First-principles data

When Si diffusion along the Σ7 (321)[-111] symmetric tilt grain boundary in bcc W is calculated with PBEsol (remark: the same calculation in r2SCAN missed its lab check), the ΔE$_{seg}$ (reference: most stable solute site in bulk W, negative = segregation favored) is -1.21 eV.